orthorhombic ordered Ge₀.₂₅Si₀.₇₅ (Amm2), neutral Ge interstitial, under +0.75% of biaxial strain in the (11-20) plane, 32-atom cell, Ge-rich / LDA (remark: doubtful: it includes the strain energy of another functional's geometry) / defect formation energy 2.97 eV
trigonal TiSnS₄ (P3m1), neutral O interstitial, 24-atom cell, from the pure elements / r2SCAN+rVV10 (remark: doubtful: it includes the strain energy of another functional's geometry) / defect formation energy -1.01 eV
tetragonal Ca₃Zr₃Sn₂C₂ (P4̄m2), neutral vacancy on the Zr sublattice (site 1 of 2), 30-atom cell, from the pure elements / PET-OMat-S (machine-learned potential) / defect formation energy 1.52 eV
tetragonal LaPd₂As₂ (I4/mmm), neutral Pd antisite on the La site, 25-atom cell, from the pure elements / GGA-PBEsol (remark: doubtful: it includes the strain energy of another functional's geometry) / defect formation energy 4.31 eV
half-Heusler LaPtBi (F4̄3m), neutral Pt antisite on the Bi site, 24-atom cell, from the pure elements / GGA-PBE (remark: doubtful) / defect formation energy 1.49 eV
trigonal NbSi₂ (P3₂12), neutral vacancy on the Nb sublattice, 27-atom cell, Nb-rich / GGA-PBEsol / defect formation energy 4.12 eV
elpasolite Cs₂KScCl₆, neutral K antisite on the Cs site, 30-atom cell, from the pure elements / PET-OMAD-S+D3(BJ) (machine-learned potential) / defect formation energy 0.61 eV
monoclinic K₂Se₃ (Cc), neutral vacancy on the Se sublattice (5-fold site), 30-atom cell, K-rich / r²SCAN / defect formation energy -0.67 eV
orthorhombic ordered Sn₀.₃₇₅Ge₀.₆₂₅ (Amm2), neutral Cu interstitial, 32-atom cell, Ge-rich / GGA-PBEsol (remark: doubtful: it includes the strain energy of another functional's geometry) / defect formation energy 1.07 eV
trigonal Ga₂AlP₃ (P3m1), neutral vacancy on the Ga sublattice (site 3 of 4), 48-atom cell, from the pure elements / SevenNet-l3i5+D3(BJ) (machine-learned potential) / defect formation energy 3.10 eV
Mg3Zn5O8 (Pm), neutral Mg vacancy (site 3 of 3), 32-atom cell, from the pure elements / GGA-PBE / defect formation energy 7.93 eV
trigonal AlScInN₃ (P3m1), neutral H interstitial, 24-atom cell, from the pure elements / GGA-PBEsol (remark: doubtful: it includes the strain energy of another functional's geometry) / defect formation energy 1.74 eV